## dimerized Si(100) (2×1) fully covered by OH/H pairs, one per dimer, with the OH groups in line along one side of the row, Si atom (in C4H12NSi; bonded to 2 H and N, and to O of the surface) of the adsorbed product of the step O-H* + SiH2(NEt2)2 → O-SiH2(NEt2)* + HNEt2, adsorbed at a surface density of 0.85 × 10¹⁴ per cm²
r²SCAN ΔSCF on r²SCAN+rVV10 geometries results
remark: not checked against measurements; the surface is metastable, as it has a lower form; the product may have lower forms
Si 2p3/2 CLS relative to gas-phase SiH2(NEt2)2 reference (Si bonded to 2 H and 2 N): -0.01 eV
initial-state part of the Si 2p3/2 shift (relative to Si bonded to 2 H and 2 N in gaseous SiH2(NEt2)2): 1.20 eV
final-state (screening) part of the Si 2p3/2 shift (relative to Si bonded to 2 H and 2 N in gaseous SiH2(NEt2)2): -1.21 eV

## cubic (zinc-blende) ZnS(110) with a 1:1 H<sub>2</sub>S:top-layer Zn ratio, one third of the H<sub>2</sub>S split to SH + H, Si atom (in SiH3; bonded to 3 H, and to S of the surface) of the adsorbed product of the step S-H* + SiH3(NiPr2) → S-SiH3* + HNiPr2, adsorbed at a surface density of 0.82 × 10¹⁴ per cm²
HSE06 ΔSCF on r²SCAN+rVV10 geometries results
remark: not checked against measurements; the surface is metastable, as it has a lower form; the product may have lower forms
ΔBE(Si 2p3/2) vs. Si bonded to 3 H and N in SiH<sub>3</sub>(NiPr<sub>2</sub>)(g): -0.96 eV

## hydroxylated α-Al<sub>2</sub>O<sub>3</sub>(0001) termination with 15.3 μ-OH/nm², Si atom (in Cl4Si2; bonded to Cl and Si, and to 2 O of the surface) of the adsorbed product of the step O-H* + O-Si(SiCl3)Cl2* → (O)2Si(SiCl3)Cl* + HCl (earlier: Si2Cl6 binds at O-H and loses Cl as HCl; SiCl3 = trichlorosilyl), adsorbed at a surface density of 0.73 × 10¹⁴ per cm²
r²SCAN ΔSCF on r²SCAN+rVV10 geometries results
remark: not checked against measurements; the product may have lower forms
Si 2p3/2 binding energy shift relative to Si bonded to 3 Cl and Si in gas-phase Si<sub>2</sub>Cl<sub>6</sub>: -3.04 eV
initial-state Si 2p3/2 binding energy shift with respect to Si bound to 3 Cl and another Si in gaseous Si<sub>2</sub>Cl<sub>6</sub>: -2.35 eV
final-state contribution to the Si 2p3/2 core-level shift relative to Si bonded to 3 Cl and Si in gas-phase Si<sub>2</sub>Cl<sub>6</sub>: -0.69 eV

## bare TiSi<sub>2</sub> (001) substrate (C54 phase), Si atom (in Br2Si; bonded to 2 Br, and to 2 Si and 2 Ti of the surface) of reacted SiBr4 (split into Br2Si (on Si and Ti) and 2 × Br (on Ti)), adsorbed at a surface density of 0.64 × 10¹⁴ per cm²
r²SCAN ΔSCF on r²SCAN+rVV10 geometries results
remark: not checked against measurements; the thin slab distorts; the surface is metastable, as it has a lower form; other products may be lower
Si 2p3/2 BE shift from Si with 4 bonded Br neighbors in SiBr<sub>4</sub> vapor (WF of the adsorbate-free surface added): -5.75 eV
silicon 2p3/2 chemical shift (initial-state part, relative to silicon bonded to 4 Br in SiBr<sub>4</sub> vapour, after adding the work function of the surface without adsorbates): -2.65 eV
final-state (FS) term of the Si 2p3/2 CLS (ref. Si bound to 4 Br in SiBr<sub>4</sub> gas, adsorbate-free surface WF added): -3.10 eV

## bare InP(110), Si atom (in Cl3Si; bonded to 3 Cl, and to In of the surface) of the adsorbed product of the step Si2Cl6 → SiCl3* + SiCl3* (SiCl3 = trichlorosilyl), coverage 0.68 per nm²
r²SCAN ΔSCF on r²SCAN+rVV10 geometries results
remark: not checked against measurements; the product may have lower forms
Si 2p3/2 binding energy shift relative to Si bonded to 3 Cl and Si in gas-phase Si<sub>2</sub>Cl<sub>6</sub>: -2.24 eV
initial-state Si 2p3/2 binding energy shift with respect to Si bound to 3 Cl and another Si in gaseous Si<sub>2</sub>Cl<sub>6</sub>: -0.50 eV
final-state contribution to the Si 2p3/2 core-level shift relative to Si bonded to 3 Cl and Si in gas-phase Si<sub>2</sub>Cl<sub>6</sub>: -1.74 eV

## α-cristobalite SiO<sub>2</sub>(101) surface with 4.9 single silanol groups per nm², Si atom (in C2H6ClO3Si; bonded to O, C and Cl, and to O of the surface) of the adsorbed product of the step O-SiMe2Cl* + O3 → O-SiMeCl(OOOMe)* (earlier: SiMe2Cl2 binds at O-H and loses Cl as HCl), adsorbed at a surface density of 0.61 × 10¹⁴ per cm²
HSE06 ΔSCF on r²SCAN+rVV10 geometries results
remark: not checked against measurements; the product may have lower forms
core-level Si 2p3/2 binding-energy shift (relative to Si bonded to 2 C and 2 Cl in gaseous SiMe2Cl2): 0.17 eV

## bare Cu(100), Si atom (in Cl2HSi; bonded to H and 2 Cl, and to 4 Cu of the surface) of reacted SiHCl3 (split into Cl2HSi (on Cu) and Cl (on Cu)), coverage 0.99 per nm²
r²SCAN ΔSCF on r²SCAN+rVV10 geometries results
remark: not checked against measurements; other products may be lower
E<sub>B</sub>(Si 2p3/2) + φ(adsorbate-free surface) − E<sub>B</sub>(Si 2p3/2 of gaseous SiHCl<sub>3</sub>, site bonded to H and 3 Cl): -3.95 eV
initial-state part of the Si 2p3/2 shift (relative to Si bonded to H and 3 Cl in gaseous SiHCl3, after adding the adsorbate-free surface's work function): -0.68 eV
final-state (screening) part of the Si 2p3/2 shift (relative to Si bonded to H and 3 Cl in gaseous SiHCl3, after adding the adsorbate-free surface's work function): -3.27 eV

## hydroxylated MgO(111) (13.1 bridging OH/nm²), Si atom (in SiH2; bonded to 2 H, and to 2 O of the surface) of reacted SiH2Cl2 (split into SiH2 (on O) and 2 × Cl (with no bond to the surface)), adsorbed at a surface density of 1.09 × 10¹⁴ per cm²
PBEsol ΔSCF on r²SCAN+rVV10 geometries results
remark: not checked against measurements; other products may be lower
Si 2p3/2 binding energy shift with respect to Si bound to 2 H and 2 Cl atoms in gaseous SiH<sub>2</sub>Cl<sub>2</sub>: -4.11 eV

## clean m-HfO<sub>2</sub>(-111), Si atom (bonded to 3 H and N, and to O of the surface) of intact adsorbed SiH3(NiPr2), adsorbed at a surface density of 0.76 × 10¹⁴ per cm²
r²SCAN ΔSCF on r²SCAN+rVV10 geometries results
remark: not checked against measurements; at best metastable, as a reacted form is lower
ΔBE(Si 2p3/2) vs. Si bonded to 3 H and N in SiH<sub>3</sub>(NiPr<sub>2</sub>)(g): -0.69 eV
Si 2p3/2 initial-state shift with respect to Si bound to 3 H and N in the gas-phase SiH<sub>3</sub>(NiPr<sub>2</sub>) molecule: 0.78 eV
screening (final-state) component of the Si 2p3/2 XPS shift relative to Si bonded to 3 H and N in free SiH<sub>3</sub>(NiPr<sub>2</sub>) molecules: -1.47 eV